* SrCa5Te6 (C2/m), Bi replacing Te (site 1 of 2), substitution level 1/18: HSE06 hybrid DFT (remark: doubtful: a missing or small moment may come from starting with too little spin, or none) substitution energy 3.22 eV
* AuCuSn2 (P3m1), In replacing Sn (site 4 of 8), substitution level 1/24: r2SCAN meta-GGA substitution energy -0.27 eV